{"compound": "orthorhombic PdSc2Si3", "space_group": "Fmmm", "method": "r²SCAN", "imaginary dielectric function ε2 (interband only) at 0.5 eV": 33, "imaginary dielectric function ε2 (interband only) at 0.75 eV": 29, "imaginary dielectric function ε2 (interband only) at 1 eV": 19, "imaginary dielectric function ε2 (interband only) at 1.25 eV": 16, "imaginary dielectric function ε2 (interband only) at 1.5 eV": 18, "imaginary dielectric function ε2 (interband only) at 2 eV": 21}
{"compound": "CsMn2P2", "space_group": "I4/mmm", "method": "r²SCAN", "n(Cs 5p) per atom summed over filled states": 6.0, "Cs 5p-band center vs. EF (occupied states) [eV]": -9.22, "n(Mn 3d) per atom summed over filled states": 5.6, "Mn 3d-band center vs. EF (occupied states) [eV]": -2.94, "n(P 3p) per atom summed over filled states": 4.3, "P 3p-band center vs. EF (occupied states) [eV]": -2.89}
{"compound": "rhombohedral CdPbF6", "space_group": "R-3", "method": "r²SCAN", "distance to the convex hull [meV atom⁻¹]": 0.0, "cohesive energy [eV/atom]": 3.39, "mass density [g/cc]": 5.76, "formation energy E_f calculated with spin–orbit coupling (SOC) [eV/atom]": -2.205}
{"compound": "TaNbGaC", "space_group": "P63mc", "method": "r²SCAN", "σ_abs/V for a small spherical nanoparticle in water at λ = 400–700 nm [μm²/μm³]": 11, "σ_abs/V for a small spherical nanoparticle in water at λ = 700–1350 nm [μm²/μm³]": 5.8}
{"compound": "Ag5(AsO4)F2", "space_group": "Amm2", "method": "r²SCAN shifted to the HSE06 gap", "real part of the refractive index for E ∥ a at 589 nm": 2.20, "b-axis refractive index at 589 nm": 2.19, "c-axis refractive index at 589 nm": 2.22}
{"compound": "tetragonal Rh2RuYC", "space_group": "P4/mmm", "method": "r²SCAN", "remark": "metallic, and in good metals electrons carry most of the heat", "ratio of bulk modulus to shear modulus": 2.29, "longitudinal elastic wave velocity (vl) [km/s]": 6.03, "sound velocity vT (shear mode) [km/s]": 3.17, "average sound velocity [km/s]": 3.54, "characteristic Debye temperature Θ [K]": 435, "glass limit of κ_lat [W/m·K]": 1.2}
{"compound": "tetragonal WRb2Br2F4", "space_group": "I4/mmm", "method": "r²SCAN+U+rVV10", "Néel temperature TN [K]": 3.5, "T_ord (mean field) [K]": 5.1, "Curie–Weiss temperature [K]": -7.6, "width of the magnon spectrum [meV]": 1.7, "fastest spin-wave speed [km/s]": 0.86, "smallest spin wave velocity [km/s]": 0.42}
{"compound": "monoclinic Be2Na2F7", "space_group": "C2/m", "method": "r²SCAN", "absolute energy difference between the majority- and minority-spin VBMs [eV]": 0.03}
{"compound": "cubic W3Ti", "space_group": "Fm-3m", "method": "r²SCAN", "atomic volume [Å3/atom]": 16}
{"compound": "cubic In2Ca6N", "space_group": "Fm-3m", "method": "r²SCAN", "perceptual lightness L*": 74, "CIELAB a*": 0.00, "color parameter b*": 7, "CIELAB chroma": 7}
{"compound": "tetragonal AgPd3Sr2As4", "space_group": "P-4m2", "method": "r²SCAN", "remark": "metallic, and in good metals electrons carry most of the heat", "ratio of bulk modulus to shear modulus": 2.77, "longitudinal elastic wave velocity (vl) [km/s]": 4.25, "sound velocity vT (shear mode) [km/s]": 2.10, "average sound velocity [km/s]": 2.36, "characteristic Debye temperature Θ [K]": 256, "glass limit of κ_lat [W/m·K]": 0.63}
{"compound": "rhombohedral USc3Tl4Se8", "space_group": "R-3m", "method": "r²SCAN+rVV10", "maximum integrated spin magnetization within an atomic sphere [μ_B]": 2.49}
{"compound": "monoclinic LiAmC2N4", "space_group": "P2_1/m", "method": "r²SCAN", "conduction-band effective mass at 21° from the a axis [m_e]": 4.3, "[101]-direction electron mass [m_e]": 5.5, "me* along b [m_e]": 15}
{"compound": "Sc6AuC4", "space_group": "Cmcm", "method": "r²SCAN", "atomic volume [Å3/atom]": 15}
{"compound": "triclinic zinc hexafluoroarsenate", "space_group": "P-1", "method": "HSE06", "calculated bandgap energy [eV]": 7.0}
{"compound": "triclinic MnBa2RbCl8", "space_group": "P-1", "method": "r²SCAN+U+rVV10", "m*_DOS (electrons) [m_e]": 6.3, "effective density of states in the conduction band at 300 K [per cm³]": 4e+20, "energy difference from the first conduction band to the next with the same spin [eV]": 4.55, "separation between Ec↑ and Ec↓ [eV]": 2.51, "mh [m_e]": 4.3, "hole density-of-states effective mass [m_e]": 4.6}
{"compound": "hexagonal Al3Au2PdZr3", "space_group": "P-62m", "method": "r²SCAN", "mean interband ε″ (800–2500 nm)": 35}
{"compound": "orthorhombic Zn3Zr2Sc3", "space_group": "Immm", "method": "r²SCAN", "density of electronic states at εF [per eV per atom]": 0.67}
{"compound": "monoclinic C17H19NO2S", "space_group": "Cc", "method": "r²SCAN+rVV10", "nearest-neighbour bond length d(H–N) [angstrom]": 1.06, "nearest-neighbour bond length d(C–H) [angstrom]": 1.08, "nearest-neighbour bond length d(C–O) [angstrom]": 1.26, "shortest C–C bond length [angstrom]": 1.34, "nearest-neighbour bond length d(C–S) [angstrom]": 1.73}
{"compound": "tetragonal GaCoMg2Ba", "space_group": "P4/mmm", "method": "r²SCAN", "real part of the dielectric function at 633 nm": 6.5, "imaginary dielectric function ε2(633 nm)": 18}
{"compound": "cubic TmHO", "space_group": "F-43m", "method": "r²SCAN", "nearest-neighbour bond length d(Tm–H) [angstrom]": 2.24, "nearest-neighbour bond length d(Tm–O) [angstrom]": 2.24}
{"compound": "orthorhombic NaCm(CO3)2", "space_group": "Pmc2_1", "method": "r²SCAN", "Vzz at the Na nucleus [×10²¹ V/m²]": 1.30, "quadrupole asymmetry parameter for sodium": 0.81, "unsigned quadrupole coupling constant (QCC) of Na [MHz]": 3.26, "highest nuclear quadrupole resonance frequency of sodium [MHz]": 1.80}
{"compound": "rhombohedral ScLu3O6", "space_group": "R-3", "method": "GW (G₀W₀@r²SCAN)", "QP renormalization factor Z_VBM": 0.78, "Z(CBM)": 0.84}
{"compound": "Rb4CuSi2O7", "space_group": "P-1", "method": "r²SCAN", "G [GPa]": 17.1, "modulus of elasticity in tension [GPa]": 44.5, "Poisson ratio (ν)": 0.30, "mass density [g/cc]": 3.68, "K [GPa]": 35.7, "elastic anisotropy (universal index)": 1.4}